First-principles data

tetragonal Fe5Co2Ni (space group I4/mmm), neutral iron-on-nickel antisite, periodic cell with 32 atoms | DFT-PBEsol | electronic density of states near the Fermi level (within about 0.4 eV) 0.820 states/eV per atom | spin polarization near the Fermi level -41.95 % | total magnetization of the cell 70.56 Bohr magnetons | largest single-site spin moment (m_max) 2.699 Bohr magnetons
Ta2Nb5 (space group C2/m) | DFT-PBEsol | electronic density of states near the Fermi level (within about 0.4 eV) 1.344 states/eV per atom
tetragonal ScCoFeGe2 (100) surface (space group I-4m2), 7.7 Å thin film | SevenNet-l3i5 (machine-learned potential) | surface energy per unit area 1.45 J/m2
Sc3IrGa5 (space group P-62m), (10-10) surface, 22.8 Å film | optB88-vdW (remark: doubtful: it includes the strain energy of another functional's geometry) | surface energy per unit area 1.58 J/m2